DFT results

Within r2SCAN+rVV10, α-quartz SiO2(0001) with 9.7 geminal silanols per nm², after adsorbing 4.2 HCl per nm² (1.44 nm² cell) (remark: from a provisional projection) is found to have an average ICOHP of the H-O bonds for added H coordinated to 1 O of -7.95 eV and an avg. H-O bond order from ICOBI, added H on 1 O of 0.61.
pristine bixbyite-type In₂O₃(111) after adsorption of 10.1 H/nm² (1.78 nm² cell) was studied in r2SCAN+rVV10 (remark: a rebuilt layer, which a real surface needn't reach; electrons probably enter the slab's conduction band, so it's sensitive to the cell and method; from a provisional projection), where its average ICOHP of the H-O bonds for added H coordinated to 1 O equals -9.25 eV and its avg. H-O bond order from ICOBI, added H on 1 O equals 0.80.
Within r2SCAN+rVV10, hydroxylated m-HfO₂(-111) with singly coordinated and bridging OH at 2.3 and 2.3 per nm² respectively, after HF adsorption of 0.8 per nm² (1.31 nm² cell) (remark: from a provisional projection) is found to have an average ICOHP of the H-O bonds for added H coordinated to 1 O of -8.40 eV and an avg. H-O bond order from ICOBI, added H on 1 O of 0.64.
Within r2SCAN+rVV10, the previously adsorbate-free (110) face of rutile-structure TiO₂ loaded with 3.5 HF per square nanometer (1.15 nm² cell) (remark: a rebuilt layer, which a real surface needn't reach; from a provisional projection; sensitive to the slab's thickness) is found to have an average ICOHP of the H-O bonds for added H coordinated to 1 O of -9.18 eV and an avg. H-O bond order from ICOBI, added H on 1 O of 0.75.